Crystal; Symmetry; Theory; Average distance between K and its 9 nearest neighbours [Å]; Average distance between Na and its 9 nearest neighbours [Å]
ordered K0.5Na0.5GeH3; Pm; r2SCAN; 2.851; 2.783